DFT-PBEsol run on α-cristobalite SiO2(101) with 4.9 single silanols per nm², band of the O-H stretch of weakly hydrogen-bonded OH bonded to Si (one mode per cell) at the reacting site before the step O-HfBr3* + H2S → O-HfBr2(SH)* + HBr (earlier: HfBr4 binds at O-H and loses Br as HBr), 1.6 nm² cell (remark: not checked against measurements; rough, from few k-points) finished: IR intensity per cell summed over both in-plane directions = 810 km/mol
DFT-PBEsol run on bare α-Al2O3(0001), band of the Hf-Cl stretch of Cl bonded to Hf (mixed with the motion of the slab's own bonds; 2 modes per cell) at the reacting site after the step HfCl4 → HfCl3* + Cl*, 1.4 nm² cell (remark: not checked against measurements; other bonds also changed, which the equation doesn't show; the product may have lower forms; less sure, as it couples to atoms that were held; rough, from few k-points) finished: IR intensity per cell summed over both in-plane directions = 130 km/mol